Computed values

| Formula | Case | Theory | Remark | Smallest-magnitude principal value of the ¹⁷⁷Hf hyperfine tensor [MHz] | Hafnium-177 hyperfine interaction tensor eigenvalue with the middle absolute value [MHz] | Hafnium-177 hyperfine interaction tensor eigenvalue farthest from zero [MHz] |
|---|---|---|---|---|---|---|
| monoclinic hafnia | Ta-H pair (Ta_Hf–Hᵢ), charge +1, spin 1/2, about C1 symmetry, nucleus: Hf with 7 O at 2.04 to 2.24 Å, 3.41 Å from the atom with the most spin | HSE06 | hardly checked against measurements for such a metal; this charge is never the stable one; the isotropic part lacks core polarization | 8.27 | 8.69 | 9.09 |